clean Mo(110), surface Mo atom (bonded to H and 10 Mo, and to 2 C of the adsorbate; level with the adsorbate-free surface's top heavy atom) beside the adsorbed product of the step Cu(acac)2 → Cu(acac)* + acac*, 0.89 nm⁻² coverage; r2SCAN+rVV10 (remark: the product may have lower forms); bonded Mo–H distance 2.00 Å; min. Mo-Mo bond distance 2.67 Å; longest Mo–Mo bond length 3.19 Å; minimum substrate–adsorbate bond length d(Mo–C) 2.53 Å; maximum bond length r_max(Mo–C_ads) 2.57 Å